{"compound": "Pt9Co2Cr", "space_group": "#123", "method": "r2SCAN meta-GGA", "field gradient Vzz (Co) [×10²¹ V/m²]": -1.04, "quadrupole coupling size (Co) [MHz]": 10.6, "highest NQR line (Co) [MHz]": 2.27}